formula & space group & case & functional & result & expt. \\
\hline
Hf$_2$ZrCo & Cmc2$_1$, #36 & -2.4% [100] uniaxial strain, lateral dimensions fixed & DFT (r2SCAN) & D(E) averaged from about 0.2 eV below to about 0.2 eV above E$_F$ 1.093 states/eV per atom; ΔE vs. the undeformed cell 5.612 meV atom⁻¹; uniaxial stress σ (positive in tension) -4.331 GPa & - \\
Fe$_3$Pt & P2/m, #10 & - & WC & net magnetization 2.10 μB per atom & Fe3Pt (Cu3Au type, Pm-3m): saturation moment per atom 2.24 μB (0 K, ordered state) \\
ZrMn$_4$In & F-43m, #216 & parallel (FM) spin order & DFT-LDA & D(E) averaged from about 0.2 eV below to about 0.2 eV above E$_F$ 1.547 states/eV per atom; largest atomic spin magnetic moment 0.000 μB & - \\
Pb$_2$Ge$_3$ & R3m, #160 & - & hybrid DFT (HSE06) & computed E$_{gap}$ 0.00 eV & - \\